{"compound": "V2PtC", "space_group": "P63/mmc, no. 194", "system": "rich: C", "method": "r²SCAN", "surface energy of the lowest termination of the easiest face at the C-rich limit [J/m²]": 1.48, "work function of the lowest termination of the easiest face at the C-rich limit [eV]": 4.60}
{"compound": "Re6OsCN2", "space_group": "P-6m2", "system": "rich: C", "method": "r²SCAN", "surface energy of the lowest termination of the easiest face at the C-rich limit [J/m²]": 1.22, "work function of the lowest termination of the easiest face at the C-rich limit [eV]": 6.87}